When Re on Ga's site in InGaZnO4 (P2/m) (Ga and Zn ordered in rows, charge +3, spin 1/2, about Cs symmetry, nucleus: Re with 5 O at 1.79 to 2.08 Å, part of the defect and with the most spin) is calculated with r²SCAN on HSE06 geometries, the atomic spin population (Voronoi partitioning) is 0.663 electrons.
When gaseous BiH (name: bismuth monohydride) is calculated with B2GP-PLYP-D3(BJ)//ωB97X-D3(BJ) (remark: not checked against measurements), the vertical ionization energy is 8.01 eV, the vertical first electron affinity is 1.16 eV, the AEA is 1.18 eV and the first VDE of the corresponding monoanion is 1.17 eV.
We ran DFT-r2SCAN on an O atom (bonded to 2 In and 2 Zn at 2.02 to 2.25 Å) in amorphous phase of In-Ga-Zn-O with 3:1:2 cation stoichiometry (defect-free, quenched sample 6) (remark: such values missed their lab check; a learned potential made the glass) and found that its C_Q(¹⁷O) is -2.88 MHz and its EFG tensor asymmetry is 0.62.
When the reaction O-Sn(NMe2)3* + OH → O-Sn(NMe2)2(OH)* + NMe2 (ligand's substitution by a radical; following O-H* + Sn(NMe2)4 → O-Sn(NMe2)3* + HNMe2; the grafted Sn is bonded to one O of the surface) on α-cristobalite SiO2(101) with 4.9 single silanols per nm² (1.63 nm² cell) is calculated with HSE06-D3(BJ)//r²SCAN+rVV10 (remark: not checked against measurements; the saddle may be that of another motion), the TS energy vs. separated reactants is -1.66 eV and the reverse reaction barrier relative to the adsorbed product state is 0.23 eV.
We ran dielectric-dependent range-separated hybrid r²SCAN on substitutional La on the Pt site in freestanding 1T-PtSe₂ monolayer (remark: such values missed their lab check) and found that its (0/+1) charge transition level above the VBM is 0.48 eV, its (0/+1) charge transition level below the CBM is 1.99 eV, its ε(+1/0) vs. vacuum is -5.96 eV, its (-1/0) charge transition level above the VBM is 1.27 eV, its (-1/0) charge transition level below the CBM is 1.21 eV and its ε(0/-1) vs. vacuum is -5.18 eV.
We ran optB88-vdW//rev-vdW-DF2 on MoO(OH)Cl2 adsorbed on Mo(321) (remark: the same calculation in rev-vdW-DF2 missed its lab check) and found that its formation energy relative to Mo(s), HCl(g), H₂O(g) and H₂(g) is -6.82 eV.
We ran transition-state theory on r²SCAN+rVV10 on the etch step (*Si)(*SiH)2SiH + H2O(g) → (*Si)(*SiH)2Si(OH) + H2(g) (H2O replacing H) on Si(110), with one H on each top Si atom (1.25 nm² cell) (remark: this method missed its lab check on barriers) and found that its log10 reaction rate (s⁻¹ per free site, from gas, 1 Torr, 25 °C) is -19.9, its log10 reaction rate (s⁻¹ per free site, from gas, 1 Torr, 250 °C) is -10.4, its log10 reaction rate (s⁻¹ per free site, from gas, 1 Torr, 600 °C) is -5.3 and its decadic logarithm of the barrier-crossing rate constant in s⁻¹ from the adsorbed state at 25 °C is -14.0.
We ran DFT-HSE06 on interstitial hydrogen neighboring a substitutional magnesium impurity at the gallium site in beta-Ga₂O₃ (C2/m) (charge +1, spin 1/2, on the Ga site with 6 O at a mean 2.00 Å, about C1 symmetry, nucleus: O with 2 Ga at 1.92 to 2.11 Å and 1 Mg at 2.13 Å, with the most spin) and found that its local p-channel spin population (PAW-sphere projection) is 0.697 electrons.
When the ligand-exchange pathway from MoO₂F₂ + AlH(CH₃)₂ to MoH(O)₂F + Al(CH₃)₂F in the gas phase is calculated with transition-state theory with Eckart tunneling on PW6B95-D3(BJ)//ωB97X-D3(BJ) (remark: not checked against measurements; in ωB97M-V at 300 °C it's limited by collisions, so only an upper bound; overstated, as the saddle lies below the reactants), the log10(k∞/cm³ molecule⁻¹ s⁻¹) at 100 °C is -9.5, the log10(k∞/cm³ molecule⁻¹ s⁻¹) at 200 °C is -9.4, the log10(k∞/cm³ molecule⁻¹ s⁻¹) at 300 °C is -9.4 and the log10(k∞/cm³ molecule⁻¹ s⁻¹) at 400 °C is -9.3.
When (0001) cleavage with H occupying interstitial sites on the fracture plane in Co (P6₃/mmc) (9.56 H per nm² or 1 per 2 primitive cells of the plane, neutral cell, cut between atomic planes 1.98 Å apart) is calculated with DFT-PBEsol, the unrelaxed separation energy at an opening displacement of 0.25 Å is 0.405 J/m², the unrelaxed separation energy at an opening displacement of 0.45 Å is 1.023 J/m², the unrelaxed separation energy at an opening displacement of 0.5 Å is 1.188 J/m², the unrelaxed separation energy at an opening displacement of 0.65 Å is 1.676 J/m², the unrelaxed separation energy at an opening displacement of 0.9 Å is 2.411 J/m² and the unrelaxed separation energy at an opening displacement of 1.4 Å is 3.405 J/m².
When the reaction H* + H* → H2(g) (recombinative desorption) at the two atoms of one dimer (Si-H and Sn-H) on H-covered Si(001)-2×1 (2.36 nm² cell) is calculated with transition-state theory on HSE06-D3(BJ)//r²SCAN+rVV10 with a ωB97M-V cluster correction (remark: r2SCAN+rVV10 missed its lab check on barriers; a higher saddle may lie on the way; the surface rearranged as it relaxed), the log10(k/s⁻¹) at 400 °C is -1.8, the log10(k/s⁻¹) at 600 °C is 1.7, the log10(k/s⁻¹) at 800 °C is 3.9 and the log10(k/s⁻¹) at 1000 °C is 5.4.
We ran PBE0-D3(BJ) on gaseous SiMe(NMe2)3 and found that its dipole moment is 0.22 D, its HOMO level is -5.94 eV, its calculated ΔE_HOMO-LUMO is 5.69 eV, its zero-point correction is 749.2 kJ/mol, its molar entropy under standard conditions of pressure, 298 K is 527 J/(mol K) and its harmonic wavenumber of the strongest infrared band is 2968 1/cm.
When the elementary step CH₃NH₂* + * → CH₃NH* + H* on Al₃Ta(110) with Al termination is calculated with r²SCAN+rVV10//rev-vdW-DF2 (remark: the same calculation in rev-vdW-DF2 missed its lab check), the reaction barrier measured from the adsorbed reactant is 1.29 eV and the energy of the activated complex relative to the reactant in the gas phase is 0.10 eV.
We ran PBEsol ΔSCF on r²SCAN+rVV10 geometries on a Cl atom (in ClSi; bonded to Si) of reacted SiH3Cl (split into ClSi (on Ir) and 3 × H (on Ir)) on bare Ir(111) (coverage 0.98 per nm²) (remark: its lab check passed, but had no case like this; other products may be lower) and found that its Cl 2p3/2 binding energy (referenced to the Fermi level, calibrated to one measured line) is 199.57 eV.
When the elementary step CH₃NHCH₂CH₂N(CH₃)CH₃* + * → CH₃N(CH₃)CH₂CH₂NCH₃* + H* on CoSi₂(111) with Si termination is calculated with optB88-vdW//rev-vdW-DF2 (remark: the same calculation in rev-vdW-DF2 missed its lab check), the reaction barrier measured from the adsorbed reactant is 0.80 eV and the energy of the activated complex relative to the reactant in the gas phase is -0.99 eV.
We ran RPBE on W (Im-3m) (in shear on (123) along [11-1], other stresses relaxed) and found that its shear stress based on instantaneous area at a shear strain γ of 21% is 19.1 GPa, its shear stress based on instantaneous area at a shear strain γ of 24.5% is 18.8 GPa and its shear stress based on instantaneous area at a shear strain γ of 28% is 14.7 GPa.